At the HSE06+D3(BJ) level, MoS4Se2Te2Zr3 (P1) (remark: doubtful: it includes the strain energy of another functional's geometry) shows an enthalpy of formation of -1.2 eV per atom.
According to vdW-DF2, AlCuSe2 (Pm) (at 0.5 GPa) (remark: without LO-TO splitting) has a highest phonon wavenumber at q = 0 (without LO–TO splitting) of 338 cm⁻¹.